1. rock-salt NbC in Fm-3m: SevenNet-0 (machine-learned potential) formation energy -0.52 eV per atom [measured: formation enthalpy = -140.6 kJ/mol (face-centred cubic)]
2. Hg4Mg3Zn3S4Te6 in Pm, No. 6: WC (remark: doubtful: it includes the strain energy of another functional's geometry) formation energy -0.43 eV per atom
3. W3MoSe8 in Pmm2, No. 25, Bi_Se center (site 3 of 4), 1 in 16: PBE+D3(BJ) lattice constant a 3.283 Å, lattice constant b 13.03 Å, lattice constant c 5.686 Å, mean distance from the doped site to its 3 nearest neighbours 2.872 Å, change in volume per atom 2.160 %
4. L12 Fe3Pd (111) surface, 6.5 Å film: GGA-PBE (remark: doubtful: differences from other cells or methods may come from unequal k-meshes, smearings or other settings) largest spin moment on one atom 2.924 μB
5. TaNb2N3 (10-10) surface in P-62m, No. 189, 8.9 Å film: GGA-PBE surface energy 2.54 J/m²
6. wurtzite zinc sulphide (11-20) surface, 7.6 Å film: PBE+D4 (remark: doubtful: it includes the strain energy of another functional's geometry) surface energy 0.60 J/m²
7. HfZrGe2O8 in I-4m2, neutral Zr-on-Ge antisite (site 2 of 2), 36-atom cell: rSCAN computed widest gap near the Fermi level 4.892 eV, computed gap between filled and empty levels 4.892 eV
8. PbF2 (lead(II) fluoride) in P2_12_12_1, No. 19: HSEsol computed smallest direct gap 5.546 eV [measured: PbF2 (cubic, Fm-3m): band gap = 5.0 eV]